ωB97M-V//r²SCAN+rVV10 with a CCSD(T) cluster correction run on α-cristobalite SiO2(101) with an F coverage of 4.9 nm⁻², ligand transfer F* + GaCl3 → Cl* + GaFCl2, which hands Cl to a top Si atom (originally bonded to 3 O and 1 F), cell area 1.63 nm² (remark: r2SCAN+rVV10 missed its lab check on barriers; a higher saddle may lie on the way) finished: activation barrier (from the adsorbed state) = 1.35 eV, transition-state energy (relative to the separated reactants) = 0.89 eV, reverse barrier (from the adsorbed products) = 0.57 eV, overall barrier (largest rise from any state to a later one, desorption included) = 1.39 eV